{"compound": "CoPd₃Ni₄ (100) surface", "space_group": "I4/mmm", "system": "d_slab = 7.4 Å", "method": "HISS", "remark": "doubtful: the cells may be in different spin or electronic states, so their differences needn't come from the stated change", "work function φ [eV]": 4.8}
{"compound": "ZrSn₃SSe₇", "space_group": "P1", "system": "substitutional chlorine on the selenium site (Cl_Se) (site 1 of 7), 1-in-14 replacement", "method": "r2SCAN+D3(BJ)", "remark": "doubtful", "total spin moment per cell [μB]": 0.333, "maximum local spin moment [μB]": 0.043}